Computed values

## Ir8Ru (space group #139), under uniaxial strain of -3% in the [100] direction
r²SCAN results
N(E) within ~0.2 eV of E_F: 0.796 states/eV per atom
ΔE vs. the undeformed cell: 27.31 meV/atom
longitudinal stress in uniaxial tension (+) or compression (−): -21.36 GPa

## GaAu4Ca5 (space group #123)
r²SCAN results
remark: doubtful
N(E) within ~0.2 eV of E_F: 0.644 states/eV per atom

## Mg2GdAg (space group I4/mmm)
HSE06 results
speed of sound (shear waves, polycrystal): 1.862 km s⁻¹
θ_D^el: 219.9 K

## CaLi2PH (space group #63), in the Li2SrPH lattice
evGW0@r²SCAN results
theoretical E_g (direct): 2.778 eV